First-principles data

## AlLi$_{2}$BS$_{4}$ (I$\bar{4}$)
GGA-PBEsol results
elastic Debye temperature: 450.1 K

## PtMo$_{2}$Nb (Ama2)
GGA-PBEsol results
elastic Debye temperature: 369.2 K

## GaIn$_{2}$AsPSb (Cm)
SOGGA results
elastic Debye temperature: 257.4 K

## TlSnF3 (R-3)
rVV10 results
elastic Debye temperature: 97.74 K

## BaPd2 (P6/mmm)
GGA-PBEsol results
elastic Debye temperature: 195.7 K

## ZnIr$_{3}$ (I4/mmm)
HSE06 hybrid DFT results
elastic Debye temperature: 377.6 K

## Al$_{2}$PtBa (R$\bar{3}$m)
GGA-PBEsol results
elastic Debye temperature: 260.4 K

## Zr2CoGe (P21/m)
GGA-PBEsol results
elastic Debye temperature: 356.7 K

## Pb$_{2}$SiGe$_{2}$C (P3m1)
GGA-PBEsol results
elastic Debye temperature: 230.5 K

## RuIr2Cu (P4/mmm)
GGA-PBEsol results
elastic Debye temperature: 441.1 K

## NbRuCo2 (P4/mmm)
HSE06 hybrid DFT results
elastic Debye temperature: 546.1 K

## Hf$_{2}$La$_{2}$O$_{5}$Se$_{2}$ (I4/mmm)
GGA-PBEsol results
elastic Debye temperature: 344.7 K

## GaRhCaSr (R3m)
GGA-PBEsol results
elastic Debye temperature: 159.3 K

## Cd$_{6}$S$_{3}$Se$_{2}$Te (P31m)
GGA-PBEsol results
elastic Debye temperature: 189.9 K

## ScAuO$_{2}$ (R$\bar{3}$m)
r2SCAN meta-GGA results
elastic Debye temperature: 324.4 K

## ScLaS$_{2}$ (P4/mmm)
HISS results
elastic Debye temperature: 351.5 K

## AlWNb$_{6}$ (Cmmm)
HSE06 hybrid DFT results
elastic Debye temperature: 341.0 K

## SrBaC$_{2}$O$_{6}$ (P2$_{1}$/m)
GGA-PBEsol results
elastic Debye temperature: 324.9 K

## Sn2Pb2CGe3 (Pmm2)
GGA-PBEsol results
elastic Debye temperature: 210.6 K

## Sr$_{4}$O$_{3}$F$_{2}$ (C2/m)
GGA-PBEsol results
elastic Debye temperature: 339.6 K

## Sb3AsNb4O16 (P1)
GGA-PBEsol results
elastic Debye temperature: 319.8 K

## Ca$_{4}$N$_{2}$ClI (R$\bar{3}$m)
GAM results
elastic Debye temperature: 363.5 K

## CuWTi$_{2}$ (P4/mmm)
GGA-PBEsol results
elastic Debye temperature: 338.8 K

## AlGa$_{4}$N$_{4}$As (I$\bar{4}$m2)
HSE06 hybrid DFT results
elastic Debye temperature: 523.3 K

## GaAgY (P6$_{3}$/mmc)
GGA-PBEsol results
elastic Debye temperature: 310.2 K

## chalcopyrite lithium selenogallate
DFT-LDA results
elastic Debye temperature: 238.4 K

## HfNbW2C4 (Pmm2)
GGA-PBEsol results
elastic Debye temperature: 583.8 K

## LiNbO3-type magnesium metasilicate
N12 results
elastic Debye temperature: 1010 K
measured: MgSiO3 (enstatite, Pbca): Debye temperature 731 K (from elastic constants, from room-temperature mean sound velocity)

## AlZnPt$_{3}$Ca (P2/m)
HSE06 hybrid DFT results
elastic Debye temperature: 279.4 K

## Pd$_{2}$PtHf (P4/mmm)
GGA-PBEsol results
elastic Debye temperature: 342.9 K

## In3AlN2Sb2 (Cm)
PET-OMAD-S (machine-learned potential) results
elastic Debye temperature: 236.7 K

## Y$_{4}$PSb$_{3}$ (Cmmm)
r2SCAN meta-GGA results
elastic Debye temperature: 305.3 K